| Compound | Space group | Case | Functional | ⟨d_NN⟩ [Å] | Height difference between the highest and lowest nuclei in the film [Å] | Shortest interatomic distance d_min [Å] |
|---|---|---|---|---|---|---|
| CoMn | Pm-3m, #221 | (110) surface, 4.0 Å thick film | PBEsol | 2.343 | 2.083 | 2.343 |
| titanium(II) selenide | P6_3/mmc, #194 | (10-10) surface, 11.6 Å thick film | PBEsol | 2.511 | 10.83 | 2.429 |